| crystal | space group | theory | result |
|---|---|---|---|
| AuIn$_{2}$Se | Cmc2$_{1}$ | r2SCAN+rVV10 | nearest neighbours (Au–In) 2.68 Å; nearest neighbours (In–Se) 2.69 Å |
| Sc$_{5}$Ga$_{2}$Al | I4/mcm | DFT (r2SCAN) | resistivity times mean free path along worst axis 36.4 ×10⁻¹⁶ Ω m²; spin polarisation of current 12 % |
| Rh$_{2}$ZnSn$_{2}$ | P4/mbm | DFT (r2SCAN) | electrons per atom (filled shells, Sn 5p) 2.7; band centre from the Fermi level (filled shells, Sn 5p) -4.07 eV |
| LaAgGa2 | Pnma | DFT (r2SCAN) | resistivity times mean free path along worst axis 185 ×10⁻¹⁶ Ω m² |
| K$_{2}$PdF$_{6}$ | P$\bar{3}$m1 | DFT (r2SCAN) | elastic constant (C11) 66.1 GPa; elastic constant (C12) 22.4 GPa; elastic constant (C13) 18.9 GPa; elastic constant (C33) 47.9 GPa; elastic constant (C44) 11.9 GPa; elastic constant (C14) -3.7 GPa |
| Cu$_{2}$Mn$_{3}$V(PO$_{4}$)$_{6}$ | P1 | r2SCAN+U | distance to the next valence band of its spin 0.26 eV; distance to the valence top of the other spin 0.17 eV |
| La$_{3}$Pt$_{6}$Zn$_{2}$ | Im$\bar{3}$m | DFT (r2SCAN) | interband ε2 (3 eV) 14; interband ε2 (5 eV) 8.9 |
| RbGeH2 | C2 | r2SCAN+rVV10 | electrons per atom (filled shells, Rb 4p) 6.0; band centre from the valence band top (filled shells, Rb 4p) -11.26 eV; electrons per atom (filled shells, Ge 4s) 1.5; band centre from the valence band top (filled shells, Ge 4s) -7.22 eV; electrons per atom (filled shells, Ge 4p) 3.0; band centre from the valence band top (filled shells, Ge 4p) -1.92 eV |
| Mg$_{6}$InBi | P4/mmm | DFT (r2SCAN) | formation energy -0.1 eV per atom |
| Y$_{3}$Mg$_{2}$Sb$_{3}$O$_{14}$ | R$\bar{3}$m | DFT (r2SCAN) | bulk over shear modulus 1.67; longitudinal sound speed 7.44 km/s; transverse sound speed 4.29 km/s; mean sound speed 4.77 km/s; Debye temperature 618 K; minimum lattice thermal conductivity 1.7 W/(m K) |
| Y2Zn2Ga | C2/m | DFT (r2SCAN) | resistivity times mean free path along worst axis 30.0 ×10⁻¹⁶ Ω m² |
| VRh$_{3}$In$_{2}$ | P4/mmm | DFT (r2SCAN) | energy above hull 35 meV/atom; cohesive energy 4.76 eV/atom; density 10.48 g/cm³ |
| RbCo$_{2}$O$_{4}$ | Pmmn | r2SCAN+U | computed least direct gap 1.37 eV |
| TaH$_{6}$C$_{2}$O$_{2}$Br$_{3}$ | P$\bar{1}$ | r2SCAN+rVV10 | electron mass (at 9° from [1−1−1]) 14 m_e; electron mass (at 25° from [101]) 19 m_e; electron mass (at 24° from the normal to the ac plane) 38 m_e |
| Pd$_{6}$CuZn$_{2}$ | Fmmm | DFT (r2SCAN) | absorption of a small sphere in water (400 to 700 nm) 21 μm²/μm³; absorption of a small sphere in water (700 to 1350 nm) 5.1 μm²/μm³ |
| Ti$_{3}$Mn$_{4}$Al | P4/mmm | DFT (r2SCAN) | volume 14 Å³ per atom |
| Cs$_{3}$KTc$_{2}$O$_{8}$ | C2/m | DFT (r2SCAN) | mean Bader basin volume (Cs) 35.6 Å³; mean Bader basin volume (K) 18.9 Å³; mean Bader basin volume (Tc) 12.2 Å³; mean Bader basin volume (O) 18.9 Å³ |
| Ti$_{12}$TaSn$_{3}$ | Pmmm | DFT (r2SCAN) | net spin moment (with spin-orbit coupling) 5.45 μB per formula unit |
| CsNa$_{2}$NpI$_{8}$ | P2/m | r2SCAN+U | formation energy -1.2 eV per atom |
| La$_{12}$Ni$_{6}$Te | Im$\bar{3}$ | DFT (r2SCAN) | colour CIELAB (L*) 78; colour CIELAB (a*) 1; colour CIELAB (b*) 4; colour CIELAB (C*) 4 |
| PtCuAl$_{3}$ | P2$_{1}$/m | DFT (r2SCAN) | formation energy -0.6 eV per atom |
| Zr$_{3}$Al | Pm$\bar{3}$n | DFT (r2SCAN) | interband ε2 (0.5 eV) 114; interband ε2 (0.75 eV) 60; interband ε2 (1 eV) 49; interband ε2 (1.25 eV) 45; interband ε2 (1.5 eV) 28; interband ε2 (2 eV) 24 |
| BaRh$_{6}$Ga$_{12}$ | R$\bar{3}$m | DFT (r2SCAN) | permittivity at 633 nm (ε1) -0.53; permittivity at 633 nm (ε2) 20 |
| SmTaO4 | P2/c | r2SCAN shifted to the HSE06 gap | refractive index at 589 nm (at 15° from c) 2.02; refractive index at 589 nm (along b) 2.05; refractive index at 589 nm (at 22° from a) 2.15 |
| La$_{3}$PtIn$_{11}$ | P4/mmm | DFT (r2SCAN) | mean Bader basin volume (La) 23.5 Å³; mean Bader basin volume (Pt) 25.5 Å³; mean Bader basin volume (In) 26.6 Å³ |
| MgFeV(P$_{2}$O$_{7}$)$_{2}$ | P1 | r2SCAN+U | elastic constant (C24) 15.2 GPa; elastic constant (C25) 5.3 GPa; elastic constant (C26) 1.0 GPa; elastic constant (C34) 9.7 GPa; elastic constant (C35) 10.4 GPa; elastic constant (C36) 11.4 GPa |
| HfFe$_{4}$Zn$_{8}$ | I4/mmm | DFT (r2SCAN) | sizes of spin moments (with spin-orbit coupling, Fe) 2.65 μB |
| Zr$_{3}$Pd$_{2}$Ga$_{4}$ | C2/m | DFT (r2SCAN) | electrons per atom (filled shells, Zr 4d) 3.0; band centre from the Fermi level (filled shells, Zr 4d) -2.20 eV; electrons per atom (filled shells, Pd 4d) 9.1; band centre from the Fermi level (filled shells, Pd 4d) -3.83 eV; electrons per atom (filled shells, Ga 4s) 1.1; band centre from the Fermi level (filled shells, Ga 4s) -7.00 eV |
| LaNiPdZn | R3m | DFT (r2SCAN) | electrons per atom (filled shells, Pd 4d) 9.4; band centre from the Fermi level (filled shells, Pd 4d) -3.46 eV; electrons per atom (filled shells, Zn 3d) 10; band centre from the Fermi level (filled shells, Zn 3d) -7.30 eV |
| Ti$_{2}$MoRh | P4/mmm | DFT (r2SCAN) | resistivity times mean free path along worst axis 14.1 ×10⁻¹⁶ Ω m² |
| Sr3Mn2Cu2Sb4 | P-3m1 | DFT (r2SCAN) | Curie Weiss temperature -1170 K |
| FrOCN | Ima2 | DFT (r2SCAN) | electrons per atom (filled shells, C 2p) 1.9; band centre from the valence band top (filled shells, C 2p) -4.10 eV; electrons per atom (filled shells, O 2p) 4.7; band centre from the valence band top (filled shells, O 2p) -3.69 eV; electrons per atom (filled shells, N 2p) 3.9; band centre from the valence band top (filled shells, N 2p) -1.51 eV |